First-principles data

crystal & space group & theory & result \\
\hline
CoNb2O9Sr3 & C2/m & HSE06 & size of the largest magnetic moment inside any cobalt atomic sphere 2.62 μB \\
CuF2O2Sr2 & I4/mmm & HSE06 & size of the largest magnetic moment inside any copper atomic sphere 0.65 μB \\
FeLaO6TiZn & Pc & HSE06 & size of the largest magnetic moment inside any iron atomic sphere 3.86 μB; size of the largest magnetic moment inside any oxygen atomic sphere 0.17 μB \\
inverse spinel nickel manganite & Imma & HSE06 & size of the largest magnetic moment inside any manganese atomic sphere 3.94 μB; size of the largest magnetic moment inside any nickel atomic sphere 1.67 μB \\
CaO7P2Rh & Imma & HSE06 & size of the largest magnetic moment inside any rhodium atomic sphere 0.28 μB \\
F2O2Rb3 & Immm & HSE06 & size of the largest magnetic moment inside any oxygen atomic sphere 0.31 μB \\
CaCr4(PO4)4 & P1 & HSE06 & size of the largest magnetic moment inside any chromium atomic sphere 3.08 μB \\
C9H12ClCuN5O6 & P-1 & HSE06 & size of the largest magnetic moment inside any copper atomic sphere 0.75 μB \\